Calculated properties

Compound & Symmetry & Case & Functional & Surface energy γ [J m-2] \\
\hline
trigonal SbTe$_2$(20-21) slab & P-3m1, trigonal & - & r2SCAN+rVV10 & 0.30 \\
monoclinic Ta$_{11}$W$_5$(011) slab & Pm, monoclinic & - & r2SCAN+rVV10 & 3.17 \\
orthorhombic Y$_4$AsS$_2$(130) slab & Cmcm, orthorhombic & - & DFT (r2SCAN) & 0.88 \\
Ag3HfTe4 & P-43m & (100) surface & DFT (r2SCAN) & 0.29 \\